Simulation summary

Crystal & Symmetry & Case & observed & Method & Remark & Result \\
\hline
monoclinic CsRb$_2$Ir$_3$Se$_6$ & No. 8 & at the lattice parameters of CsRb$_2$Ir$_3$S$_6$ & - & DFT-HSE06 & - & average nearest-neighbor distance ⟨d$_{NN}$⟩ 2.629 angstrom; mean distance d$_{avg}$ of the 3 nearest atoms from the Se site 2.461 angstrom \\
orthorhombic SnHfO$_4$ & No. 47 & - & - & DFT-HSE06 & - & calculated E$_g$ 3.84 eV \\
trigonal RbNiAsF$_6$ & No. 143 & - & - & DFT-r2SCAN & - & average volume per atom 17.0 Å3/atom \\
tetragonal Al$_2$CO & No. 122 & under uniaxial strain of +1% in the [100] direction & - & DFT-PBEsol & - & E(ε) − E(0) 0.279 meV/atom; uniaxial stress (+ tensile, − compressive) 0.856 GPa \\
In2Ga2PSb3 & P3m1 & +1.6% uniaxial strain along [0001] & - & r2SCAN+rVV10 & - & E(ε) − E(0) 2.472 meV/atom; uniaxial stress (+ tensile, − compressive) 1.678 GPa \\
trigonal CsAgSiF$_6$ & No. 149 & - & - & DFT-r2SCAN & - & mean clamped-ion dielectric constant 1.948; static refractive index n(0) averaged over directions 1.396; double refraction (n$_e$ − n$_o$) -0.030 \\
cubic TiS2 & Fd-3m & - & - & DFT (LDA) & - & lowest zone-center optical phonon frequency (negative if imaginary) 99.03 cm-1 \\
monoclinic TaTiGe$_2$Si$_2$ & No. 5 & - & - & DFT-r2SCAN & - & formation enthalpy -0.37 eV per atom \\
monoclinic Mg$_2$CuI$_6$ & No. 12 & - & - & r2SCAN+rVV10 & - & ρ$_{calc}$ 4.956 g/cm3; average nearest-neighbor distance ⟨d$_{NN}$⟩ 2.848 angstrom; cell parameter a 18.18 angstrom; b-axis lattice constant 4.044 angstrom; cell parameter along the c axis 8.198 angstrom; angle β between the conventional lattice vectors a and c 103.7 degrees \\
tetragonal RbNa$_2$CuO$_2$ & No. 139 & - & - & DFT-PBEsol & - & bulk modulus 41 GPa \\
cubic Cu$_3$N & No. 221 & +0.75% biaxial strain parallel to (001) & unstrained Cu3N (Pm-3m): band gap 1.75 eV & WC & - & calculated E$_g$ 0.20 eV \\
rhombohedral Sr$_2$HgI$_4$ & No. 166 & - & - & r2SCAN+rVV10 & - & electron effective mass 0.82 m0 \\
CdZn3O4 & P-4m2 & -1% uniaxial strain along [001] & - & MACE-MPA-0 (machine-learned potential) & without LO-TO splitting & maximum zone-center phonon frequency (no LO-TO splitting) 508 cm-1 \\
monoclinic HfTiSe$_2$Te$_2$ & No. 10 & - & - & optB88-vdW & - & lowest zone-center optical phonon frequency (negative if imaginary) -103.1 cm-1 \\
Nb3Ge5As & C2 & - & - & DFT-PBEsol & - & bulk modulus 156 GPa \\
hexagonal YCuAl & No. 189 & - & - & OFR2 & - & formation enthalpy -0.49 eV per atom \\
trigonal Ir$_2$Cd$_3$ & No. 164 & - & - & PET-OMat-S (machine-learned potential) & - & average volume per atom 20.0 Å3/atom \\
orthorhombic BaSrMgAs$_2$ & No. 36 & P = 2 GPa & - & DFT-r2SCAN & - & lowest zone-center optical phonon frequency (negative if imaginary) 67.13 cm-1; mean clamped-ion dielectric constant 7.819; static refractive index n(0) averaged over directions 2.796 \\
orthorhombic GaBNAs & No. 38 & - & - & PET-OMat-S+D3(BJ) (machine-learned potential) & without LO-TO splitting & maximum zone-center phonon frequency (no LO-TO splitting) 1347 cm-1 \\
rhombohedral ScTiP$_2$ & No. 166 & - & - & DFT-r2SCAN & - & cell parameter a 3.621 angstrom; cell parameter along the c axis 17.92 angstrom; ρ$_{calc}$ 3.789 g/cm3; average nearest-neighbor distance ⟨d$_{NN}$⟩ 2.545 angstrom; shortest center-to-vertex distance in the Sc coordination polyhedron 2.620 angstrom; maximum first-shell bond length around scandium 2.620 angstrom \\
rhombohedral YNiAuZn & No. 160 & +1.5% biaxial strain parallel to (0001) & - & DFT-HSE06 & - & average volume per atom 18.7 Å3/atom \\
monoclinic MoSnS$_2$Te$_2$ & No. 5 & - & - & TM & doubtful & directional harmonic mean hole mass ⟨1/m$_h$*⟩⁻¹ 0.445 m0 \\
tetragonal Mn$_3$CoSn$_8$ & No. 89 & - & - & DFT-PBEsol & doubtful & net magnetic moment μ 0.01 Bohr magnetons per atom \\
monoclinic MgCd$_2$HgS$_4$ & No. 6 & - & - & DFT-r2SCAN & - & formation enthalpy -0.88 eV per atom \\